{"compound": "silver", "space_group": "Fm3̄m, cubic", "system": "In-Rh complex formed by replacing two Ag atoms with one In and one Rh, 4.13 Å pair in a 108-site cell, parent sites 4.11 Å apart, 4 host atoms common to both first shells", "method": "r2SCAN meta-GGA", "closest Rh-Ag contact [Å]": 2.87, "offset Δr(Rh) from the lattice site [Å]": 0.01}